Relaxed structures from a DFT study of cleavage through a sheet of In on Ir sites in the (111) plane of Ir (Fm-3m); 3.91 In per nm² or 1 per 4 primitive cells of the plane, neutral cell, cut between atomic planes 2.22 Å apart

They can include metastable forms, forms that only their symmetry keeps from distorting, and reference structures, such as a clean host or a free molecule. Many lattices were held, and may come from another functional. Learned potentials proposed many of the starting structures, and made any amorphous part.

A slab (1 In and 27 Ir atoms), relaxed in r2SCAN with the first 4 atoms held:
28
Lattice="5.4355 0 0 2.7177 4.7073 0 0 0 25.8" pbc="T T F"
Ir 1.359 0.784 12.907
Ir 4.077 0.784 12.907
Ir 2.718 3.138 12.907
Ir 5.436 3.138 12.907
Ir 1.359 0.784 6.297
Ir 4.077 0.782 6.3
Ir 2.716 3.139 6.3
Ir 5.438 3.139 6.3
Ir 2.72 1.57 8.46
Ir 5.434 1.57 8.46
Ir 4.077 3.921 8.46
Ir 6.795 3.922 8.468
Ir 0.001 0 10.675
Ir 2.717 0 10.675
Ir 1.359 2.352 10.675
Ir 4.077 2.353 10.675
Ir 2.718 1.569 15.131
Ir 5.436 1.569 15.131
Ir 4.077 3.923 15.131
Ir 6.795 3.922 15.111
Ir 0.011 0.006 17.346
Ir 2.708 0.006 17.346
Ir 1.359 2.341 17.346
Ir 4.077 2.353 17.376
Ir 4.077 0.787 19.494
Ir 2.721 3.136 19.494
Ir 5.433 3.136 19.494
In 1.359 0.784 20.197

A periodic cell of the crystal with a sheet of the guest (InIr27), relaxed in r2SCAN:
{"group": "R-3m", "cell": {"a": 5.435, "c": 46.933}, "sites": [["In", "3a", 0, 0, 0], ["Ir", "6c", 0, 0, 0.1428], ["Ir", "6c", 0, 0, 0.286], ["Ir", "6c", 0, 0, 0.4296], ["Ir", "9e", 0, 0.5, 0], ["Ir", "18h", 0.0001, 0.5001, 0.4288], ["Ir", "18h", 0.0003, 0.5001, 0.8571], ["Ir", "18h", 0.0054, 0.5027, 0.2847]]}
